First-principles data

SrCaZnSn [F4̄3m, #216]
functional: DFT-r2SCAN
shear modulus μ: 27.3 GPa
E-modulus: 64.9 GPa
Poisson's coefficient ν: 0.19
calculated density: 4.45 g/cm^3
inverse volume compressibility: 35.0 GPa
universal anisotropy index A^U: 0.03

YPt₄Al [Cmmm, #65]
functional: DFT-r2SCAN
shear modulus μ: 63.5 GPa
E-modulus: 171 GPa
Poisson's coefficient ν: 0.35
calculated density: 14.2 g/cm^3
inverse volume compressibility: 185 GPa
universal anisotropy index A^U: 1.6

Y₃CuZn₂ [P4/mmm, #123]
functional: DFT-r2SCAN
shear modulus μ: 35.6 GPa
E-modulus: 90.8 GPa
Poisson's coefficient ν: 0.28
calculated density: 5.80 g/cm^3
inverse volume compressibility: 67.8 GPa
universal anisotropy index A^U: 0.19

TiFeCo₂ [Fm3̄m, #225]
functional: DFT-r2SCAN
shear modulus μ: 104 GPa
E-modulus: 262 GPa
Poisson's coefficient ν: 0.26
calculated density: 7.46 g/cm^3
inverse volume compressibility: 180 GPa
universal anisotropy index A^U: 0.16

MgAl₅ [P1, #1]
functional: DFT-r2SCAN
shear modulus μ: 26.4 GPa
E-modulus: 70.9 GPa
Poisson's coefficient ν: 0.34
calculated density: 2.61 g/cm^3
inverse volume compressibility: 75.0 GPa
universal anisotropy index A^U: 0.76

Ca₅Bi [Cmmm, #65]
functional: DFT-r2SCAN
shear modulus μ: 15.8 GPa
E-modulus: 38.6 GPa
Poisson's coefficient ν: 0.22
calculated density: 3.14 g/cm^3
inverse volume compressibility: 22.8 GPa
universal anisotropy index A^U: 1.1

PdGeF₆ [R3̄, #148]
functional: DFT-r2SCAN
shear modulus μ: 27.3 GPa
E-modulus: 65.3 GPa
Poisson's coefficient ν: 0.20
calculated density: 4.87 g/cm^3
inverse volume compressibility: 33.9 GPa
universal anisotropy index A^U: 4.7

KSrAsO₄·8H₂O [I4₁md, #109]
functional: DFT-r2SCAN
shear modulus μ: 15.0 GPa
E-modulus: 40.1 GPa
Poisson's coefficient ν: 0.34
calculated density: 2.29 g/cm^3
inverse volume compressibility: 40.3 GPa
universal anisotropy index A^U: 0.41